Task: estimate the LDA result for KNa3Ga6 (I4mm) (-1.5% biaxial strain in the (001) plane).
Answer: mean biaxial stress (tension positive) -1.706 GPa